Computed values

DFT (r2SCAN) gives Fe3Ce2LaGe9 in #42 a mean distance from La to its 17 nearest neighbours of 3.287 Å.